First-principles data

compound & space group & case & theory & remark & result \\
\hline
the gas-phase ligand exchange WBr5 + Al(C2H5)3 → W(C2H5)Br4 + Al(C2H5)2Br & - & - & ωB97M-V//ωB97X-D3(BJ) & not checked against measurements; strong spin-orbit coupling is left out & ΔrH(298 K) -100.9 kJ mol⁻¹; Gibbs free energy of reaction at 100 °C and 1 bar -98.3 kJ mol⁻¹; Gibbs free energy of reaction at 200 °C and 1 bar -98.3 kJ mol⁻¹; Gibbs free energy of reaction at 300 °C and 1 bar -98.4 kJ mol⁻¹; Gibbs free energy of reaction at 400 °C and 1 bar -98.6 kJ mol⁻¹ \\
rhodium aluminide & Pm-3m, #221 & vacancy-assisted Na migration, replacing aluminum, with an aluminum-site vacancy as its partner & RPBE on r2SCAN geometries & not checked against measurements; an upper bound; activation energies built on it missed their lab check & migration energy for three-dimensional diffusion 1.88 eV; highest transition-state energy among the impurity hops, referenced to the ground-state impurity–vacancy complex 1.46 eV \\
amorphous ternary oxide containing gallium and zinc in a mole ratio of 1 to 5 & - & Ga atom (neighbours O at 1.83, 1.83 and 1.85 Å; H at 1.61 Å; nearest metal Zn at 2.89 Å; 1.61 Å from the defect) at an O vacancy holding two H (charge +2; as one H on metal and a hydroxyl; the missing O was bonded to 1 Ga and 3 Zn; nearest metals Ga at 1.8 Å, Zn at 1.9 Å, Zn at 2.5 Å, Ga at 3.2 Å and Zn at 3.2 Å) & HSE06 ΔSCF on r2SCAN geometries & not checked against measurements; a learned potential made the glass; without the cell's charged background, about 0.2 eV higher per unit of positive charge & Ga 2p core-level binding energy shift relative to the Ga average in the defect-free film 0.41 eV \\
zincblende aluminum arsenide & - & Se_As, charge +1, atom: Al with 3 As at 2.44 Å and 1 Se at 2.55 Å, 2.6 Å from the defect & HSE06 ΔSCF on r2SCAN geometries & such values missed their lab check, which had only other elements; one k-point can split like atoms by about 0.3 eV & Al 2p core-level shift relative to the perfect crystal 0.79 eV \\
clean (0001) surface of cobalt & - & surface Co atom (bonded to 9 Co, and to Cl of the adsorbate; level with the adsorbate-free surface's top heavy atom; one of 3 alike) beside the adsorbed product of the step SiCl4 → SiCl3* + Cl*, adsorbed at an areal density of 1.19/nm² & RPBE ΔSCF on r2SCAN+rVV10 geometries & its lab check passed, but had no case like this; the product may have lower forms; about the mean of a spin-split line & Co 2p3/2 binding energy shift relative to the substrate peak -0.23 eV \\
α-AlF3(01-12) at its fivefold site & - & ligand transfer F* + NbCl5 → Cl* + NbFCl4, which hands Cl to a top Al atom (originally bonded to 5 F), 1.92 nm² cell & r2SCAN+rVV10 & not checked against measurements & most strongly bound state energy found, relative to the isolated reactants -2.12 eV \\
Si0.5Ge0.5(100)(2×1) surface with one hydrogen atom bonded to each end of every dimer & - & surface Si atom (bonded to 2 Si and Ge, and to In of the adsorbate; level with the adsorbate-free surface's top heavy atom) beside the adsorbed product of the step Si-H* + InMe3 → Si-InMe2* + CH4, adsorbed at an areal density of 0.82/nm² & r2SCAN on r2SCAN+rVV10 geometries & one random arrangement of the alloy; the product may have lower forms & ground-state partial charge on Si from Bader analysis 0.03 e; Si Bader charge (core-hole state, incl. hole charge) -1.12 e \\
rocksalt magnesium oxide & - & Re_Mg, total spin moment of 3 μB in the +2 charge state and 2 μB in the +1 charge state & HISS & - & mass-weighted atomic displacement between the relaxed +2 and +1 charge states 1.07 amu^½ Å; largest atomic displacement between the +2 and +1 charge states 0.10 angstrom \\
N at the Σ7 [-111] symmetric tilt boundary with a (321) boundary plane in bcc W & - & solute coverage of one atom per 0.94 nm² & r²SCAN & only its sign was checked against measurements & Rice-Wang change in work of separation per solute atom, solute at its most stable site on either fracture surface (negative if embrittling) -1.22 eV; areal change in separation energy caused by the solute, for the most favorable site on either fracture surface -0.21 J/m^2 \\
amorphous mixed oxide of indium, gallium and zinc in the atomic proportions 1:3:2 & - & O atom (bonded to 1 Ga and 2 Zn; 3.75 Å from the defect) at interstitial H (charge +1; as a hydroxyl; nearest metals Ga at 2.4 Å, Zn at 2.6 Å, Ga at 2.7 Å, Ga at 2.9 Å and Zn at 3.0 Å) & r²SCAN & such values missed their lab check; a learned potential made the glass & ¹⁷O quadrupole coupling constant (C_Q) 4.24 MHz; η (EFG) 0.61 \\
OH- and H-passivated Ge(100)-2×1 (one of each per dimer, OH lining one side of the row and H the other) & - & surface O atom (bonded to H and Ge, and to Al of the adsorbate; 0.1 Å below the adsorbate-free surface's top heavy atom) beside the adsorbed product of the step O-H* + AlMe2(OiPr) → O-AlMe(OiPr)* + CH4, adsorbed at an areal density of 0.78/nm² & r2SCAN ΔSCF on r2SCAN+rVV10 geometries & its lab check passed, but had no case like this; the product may have lower forms & O 1s binding energy (referenced to the vacuum level of the adsorbate-free surface, calibrated to one measured line) 537.46 eV \\
amorphous InGaZnO4 & - & O atom (neighbours Zn at 1.94 Å (which has 3 O), Ga at 1.97 Å (5 O), Zn at 2.10 Å (5 O), In at 2.20 Å (6 O); 3.04 Å from the defect) at an O vacancy with one H 3.5 Å away (charge 0; as H on metal; the missing O was bonded to 1 In, 1 Ga and 2 Zn; the metals nearest to the vacant site are Zn at 1.6 Å, Ga at 2.1 Å, Zn at 2.2 Å, Zn at 2.2 Å and Zn at 3.6 Å) & r²SCAN & a learned potential made the glass; this form is never the stable one in HSE06 & s contribution to the local spin moment in the PAW sphere 0.002 electrons; p-orbital spin population in the atom's PAW sphere 0.034 electrons \\
monoclinic zirconia & P2_1/c, #14 & Al_Zr, charge -1, C1 symmetry, atom: the defect's Al, with 6 O as neighbours & r²SCAN & - & highest single-atom vibrational wavenumber with all other atoms frozen 397 1/cm; single-atom vibrational frequency along the axis of intermediate stiffness with all other atoms frozen 349 1/cm; lowest principal Einstein frequency of the atom with the rest of the lattice held fixed 286 1/cm \\
O_i near the a-Al2O3/a-SiO2 interface & - & located 2.0 Å from interface 1 within a-Al2O3, at q = +1 bonded to 1 Al + 1 O, at q = -2 bonded to 3 Al, EF at the amorphous Al2O3 VBM, vs molecular O2 & HSE06 & one site in one model; includes a wider rearrangement of the stack; not converged with the cell's size; its depth differs with its charge; not checked against measurements & formation energy of the defect with charge q = -1 2.23 eV; formation energy of the defect with charge q = -2 3.71 eV \\
cobalt disilicide & Fm-3m, #225 & unsupported (111) film with a thickness of 2.97 nm, made, [10-1] transport at 300 K, 29-atomic-layer slab with two Si-terminated surfaces, each cleaved 1.53 Å above the underlying Si layer, from projections onto atom-centered spheres & r²SCAN & - & fraction of the ballistic conductance carried by surface states (more than 75% of their weight within 5 Å of the surface) 2 % \\
near-interface As vacancy at Al2O3 on As-terminated GaAs(001) & - & 9.4 Å into the GaAs from interface 1, the upper As-terminated (001) face of GaAs against Al2O3, at a site bonded to 4 Ga & HISS & one site in one model; shallow levels aren't counted; the defect moves or rebonds away from this site & equilibrium charge state with EF = E_VBM of GaAs 3 e; stable charge q at the GaAs conduction-band edge Fermi level position -3 e \\
(111) face of bare platinum & - & ordered monolayer of the phosphonic acid C11H25O3P (R-PO(OH)2 → RPO3H* + ½ H2, R = undecyl), 5 molecules per square nanometre, with 1 in the computational cell & rev-vdW-DF2 & this kind of calculation missed its lab check; includes a rearrangement of the surface & coating thickness t (highest atom of the surface before coating to highest atom of the monolayer, H ignored) 15.3 angstrom \\
Rh(100) with adsorbed CC(O)O & - & - & rev-vdW-DF2 & - & shortest C–Rh bond length between adsorbate and surface 2.04 angstrom; shortest O–Rh bond length between adsorbate and surface 2.05 angstrom; C-C bond length of the adsorbed species 1.53 angstrom; longest intra-adsorbate C-O bond length 1.33 angstrom \\
4H-silicon carbide & - & Rh_i, 4H polytype, charge 0, spin 1/2, about C1 symmetry, nucleus: Rh with 4 C at 1.96 to 2.21 Å and 6 Si at 2.14 to 2.57 Å, part of the defect, 1.96 Å from the atom with the most spin & HSE06 & transition-metal guests' couplings missed their lab check; the orbital term is left out, and may be large & ¹⁰³Rh principal hyperfine coupling of smallest magnitude 5.86 MHz; intermediate-magnitude principal value of the ¹⁰³Rh hyperfine tensor 20.3 MHz; largest-magnitude principal value of the ¹⁰³Rh hyperfine tensor 42.6 MHz; core-polarisation contribution to the isotropic ¹⁰³Rh hyperfine constant 5.50 MHz \\
Si(110) covered by 1 ML H (one per top Si atom) & - & etch step (*Si)(*SiH)2Si(OH) + OH(g) → (*SiH)2Si(OH)2 + *Si• (OH• breaking the Si-Si back bond), 1.25 nm² surface cell & r2SCAN+rVV10 & - & r(Si–O) for the newly formed bond, product 1.65 angstrom \\
gaseous Sn(iPr)(NMe2) & - & name: (dimethylamido)(isopropyl)tin & G0W0@ωB97X-D3(BJ)//ωB97X-D3(BJ) & not checked against measurements & binding energy of occupied level 14 counted down from the HOMO, degenerate levels counted once 16.2 eV; binding energy of occupied level 15 counted down from the HOMO, degenerate levels counted once 18.8 eV; binding energy of occupied level 16 counted down from the HOMO, degenerate levels counted once 20.0 eV; binding energy of occupied level 17 counted down from the HOMO, degenerate levels counted once 22.1 eV; binding energy of occupied level 18 counted down from the HOMO, degenerate levels counted once 22.7 eV; binding energy of occupied level 19 counted down from the HOMO, degenerate levels counted once 24.4 eV \\
clean (110) surface of copper & - & band of the rock of CH3 bonded to N (the 3rd highest in wavenumber of 4 such; one mode per cell) at the reacting site after the step SiMe3(NMe2) → SiMe3* + NMe2*, cell area 1.1 nm² & rev-vdW-DF2 & such values missed their lab check in r2SCAN+rVV10; the product may have lower forms & harmonic vibrational frequency 1063 1/cm \\
H interstitial in an amorphous In-Sn mixed oxide (In:Sn = 9:1 by moles of metal) & - & sample-averaged value & HSE06 & a learned potential made the glass; not checked against measurements; the RPA puts such levels lower in energy & (+1/-1) CTL below the CBM (minimum-energy site for each charge, hydridic H only at -1) -1.48 eV \\
amorphous ternary oxide containing indium and zinc in a mole ratio of 2 to 1 & - & O atom (bonded to 3 In and 1 Zn at 2.09 to 2.47 Å), undefected host, quenched structure no. 3 & HSE06 on r2SCAN geometries & such values missed their lab check; a learned potential made the glass & ¹⁷O quadrupole coupling constant (C_Q) 2.15 MHz \\
Hf(CH3)(NH3)Cp2 adsorbed on Hf/N-terminated HfN(100) & - & - & RPBE//rev-vdW-DF2 & the same calculation in rev-vdW-DF2 missed its lab check & formation energy relative to Hf(s), CH4(g), NH3(g) and H2(g) 12.68 eV \\
vanadium disilicide & P6_222, #180 & O_i, alternative low-energy configuration, O coordinated to 2 Si and 1 V, 1.39 Å from the closest Si site of the defect-free lattice & r2SCAN+rVV10 on rescaled r2SCAN geometries & not checked against measurements & energy above the r2SCAN ground-state configuration (O coordinated by 2 Si and 2 V, ZPE not included) 0.05 eV \\
amorphous mixed oxide of indium, gallium and zinc in the atomic proportions 4:1:1 & - & O atom (bonded to 3 In; to 4 In without the defect; 1.56 Å from the defect) at interstitial H (charge +1; as a hydroxyl; nearest metals Zn at 2.4 Å, Ga at 2.5 Å, In at 2.6 Å, In at 2.8 Å and In at 2.9 Å) & HSE06 on r2SCAN geometries & such values missed their lab check; a learned potential made the glass & ¹⁷O quadrupole coupling constant (C_Q) 2.92 MHz \\
(101) surface of α-cristobalite SiO2 with 4.9 Q³ silanols/nm² & - & band of the O-H stretch of OH bonded to Si (one mode per cell) at the reacting site after the step O-H* + SiMe3(OEt) → O-SiMe2(OEt)* + CH4, cell area 1.6 nm² & PBEsol & such values missed their lab check in r2SCAN+rVV10; the product may have lower forms & harmonic vibrational frequency 3616 1/cm \\
amorphous mixed oxide of indium, gallium and zinc in the atomic proportions 3:2:1 & - & In atom (bonded to 6 O; 3.47 Å from the defect) at interstitial H (charge -1; as H on metal; nearest metals In at 1.8 Å, In at 2.2 Å, Zn at 2.8 Å, In at 3.2 Å and Ga at 3.4 Å) & LAK on r2SCAN geometries & such values missed their lab check, which had only other elements; a learned potential made the glass; usually not the lowest form at this charge & C_Q(¹¹⁵In) 249 MHz \\
*CH3CH2I → *CH2CH2I + *H on CO*-precovered Ru(0001), 9.8 CO* nm⁻² & - & surface cell area 1.02 nm² & harmonic transition-state theory on optB88-vdW//rev-vdW-DF2 & the same calculation in rev-vdW-DF2 missed its lab check on clean surfaces' barriers; an adsorbed state may be short-lived; only an estimate, as no saddle converged; further bonds break past the saddle & log₁₀(k_−1/s⁻¹), reverse step, per site with θ = 1 for each reacting adsorbate, T = 300 °C 9.3 \\
Mn substituting for Al at the coincidence interface of NiAl(110) with N-terminated wurtzite AlN(000-1) & - & area per solute 0.93 nm², supercell with 8:11 surface cells, rotation angle 12.4°, in-plane strains in AlN of 3.7% and -2.7% & r²SCAN & this method missed its lab check; an idealized interface, with no sites tried inside the AlN; the conductor would break within itself first; includes a transfer of charge that parted faces wouldn't have & free-surface minus interface segregation energy per solute atom (Rice-Wang, negative = embrittling), with the solute on the AlN fracture surface -0.61 eV; segregation-induced change in W_sep per unit area (solute staying on the AlN fracture surface) -0.11 J/m^2 \\
bare zinc-blende ZnS(110) & - & surface Zn atom (bonded to 2 S, and to O of the adsorbate; 0.4 Å below the adsorbate-free surface's top heavy atom; one of 2 alike) beside reacted O3 (split into 3 × O (on S and Zn)), adsorbed at an areal density of 0.82/nm² & r2SCAN ΔSCF on r2SCAN+rVV10 geometries & its lab check passed, but had no case like this; other products may be lower & Zn 2p3/2 binding energy shift relative to the substrate peak 0.05 eV; initial-state contribution to the substrate-referenced zinc 2p3/2 binding-energy shift -0.52 eV; ΔBE_final(Zn 2p3/2) vs. substrate peak 0.57 eV \\